Calculated properties

Calculations on the (100) face of BiAlO$_{4}$ (Cmmm, orthorhombic) (9.7 Å film) with r2SCAN+D3(BJ)-ATM yield a surface energy σ of 1.92 J/m2.
With GGA-PBEsol, we obtain for the (001) face of PtU (Cmcm, orthorhombic) (6.0 Å film) a surface energy σ of 1.70 J/m2.
Calculations on the (010) face of Hf$_{2}$O (Pnnm, orthorhombic) (8.5 Å film) with N12-SX (remark: doubtful: it includes the strain energy of another functional's geometry) yield a surface energy σ of 3.05 J/m2.
With HSE, we obtain for the (11$\bar{2}$0) face of Al$_{4}$GaAsSb$_{4}$ (R3m, rhombohedral) (4.3 Å film) (remark: doubtful: it includes the strain energy of another functional's geometry) a surface energy σ of 0.49 J/m2.
Calculations on the (110) face of Pb$_{6}$S$_{5}$Te (P2/m, monoclinic) (3.7 Å film) with GGA-PBEsol yield a surface energy σ of 0.50 J/m2.
With SOGGA, we obtain for the (11$\bar{2}$0) face of CuRu (P$\bar{6}$m2, hexagonal) (5.2 Å film) (remark: doubtful: it includes the strain energy of another functional's geometry) a surface energy σ of 2.61 J/m2.
Calculations on the (001) face of SnCd$_{4}$S$_{5}$ (I4/mmm, tetragonal) (13.6 Å film) with MACE-MPA-0 (machine-learned potential) yield a surface energy σ of 0.26 J/m2.
Calculations on the (100) face of Zn$_{3}$Ni$_{2}$Hf$_{2}$ (C2/m, monoclinic) (8.2 Å film) with GGA-PBEsol yield a surface energy σ of 2.14 J/m2.
Calculations on the (010) face of NiHf$_{2}$Ge$_{2}$ (C2/m, monoclinic) (7.8 Å film) with GGA-PBEsol yield a surface energy σ of 2.27 J/m2.
With HSE, we obtain for the (110) face of ordered Mg$_{0.8}$Zn$_{0.2}$In (P4/mmm, tetragonal) (8.9 Å film) (remark: doubtful: it includes the strain energy of another functional's geometry) a surface energy σ of 0.62 J/m2.
Calculations on the (110) surface of Ni (Fm-3m) (3.7 Å film) with MACE-MPA-0 (machine-learned potential) yield a surface energy σ of 2.40 J/m2. Experiment gives Ni (Fm-3m) a mean surface energy of 2.28 J/m² (crystal-vapor).
With HSE, we obtain for the (100) face of Ga$_{2}$CuHf$_{2}$ (P4/mbm, tetragonal) (12.7 Å film) (remark: doubtful: it includes the strain energy of another functional's geometry) a surface energy σ of 2.00 J/m2.
Calculations on the (010) face of ordered BaSe$_{0.5}$Te$_{0.5}$ (Pmmn, orthorhombic) (16.9 Å film) with r²SCAN yield a surface energy σ of 0.30 J/m2.
With HSE, we obtain for the (110) face of zircon-type scandium orthovanadate (I4$_{1}$/amd, tetragonal) (4.8 Å film) a surface energy σ of 0.72 J/m2.
With MACE-MPA-0 (machine-learned potential), we obtain for the (100) face of AlCr$_{2}$B$_{2}$ (Cmmm, orthorhombic) (7.3 Å film) a surface energy σ of 2.98 J/m2.
Calculations on the (001) face of Ni$_{2}$La$_{3}$Si$_{3}$ (Cmcm, orthorhombic) (7.6 Å film) with r2SCAN+rVV10 yield a surface energy σ of 1.51 J/m2.
With GGA-PBEsol, we obtain for the (100) surface of CaZn3Ge2 (C2/m) (7.2 Å film) a surface energy σ of 0.85 J/m2.
With DFT-LDA, we obtain for the (101) face of PtCoZr$_{4}$ (P4/mcc, tetragonal) (4.1 Å film) (remark: doubtful: it includes the strain energy of another functional's geometry) a surface energy σ of 2.16 J/m2.
Calculations on the (110) face of BiTaTi$_{2}$ (P4/mmm, tetragonal) (9.8 Å film) with PET-OMAD-S (machine-learned potential) yield a surface energy σ of 1.29 J/m2.
Calculations on the (11$\bar{2}$0) face of Nb$_{2}$CSb (R$\bar{3}$m, rhombohedral) (6.5 Å film) with HSE12s (remark: doubtful: it includes the strain energy of another functional's geometry) yield a surface energy σ of 2.06 J/m2.
Calculations on the (10$\bar{1}$0) face of Pt$_{2}$SrGe (P6$_{3}$/mmc, hexagonal) (3.8 Å film) with r2SCAN+SOC (remark: doubtful: it includes the strain energy of another functional's geometry) yield a surface energy σ of 1.51 J/m2.
With HSE, we obtain for the (100) face of ordered In$_{0.8}$Ga$_{0.2}$Te (Immm, orthorhombic) (8.6 Å film) (remark: doubtful: it includes the strain energy of another functional's geometry) a surface energy σ of 0.28 J/m2.
With HSE03, we obtain for the (110) face of Al$_{5}$AgNi$_{4}$ (P4/mmm, tetragonal) (6.1 Å film) (remark: doubtful: it includes the strain energy of another functional's geometry) a surface energy σ of 1.52 J/m2.
With HSE, we obtain for the (10$\bar{1}$0) face of Sn$_{6}$CuAu$_{2}$Ni$_{3}$ (P$\bar{3}$1m, trigonal) (18.3 Å film) (remark: doubtful: it includes the strain energy of another functional's geometry) a surface energy σ of 1.07 J/m2.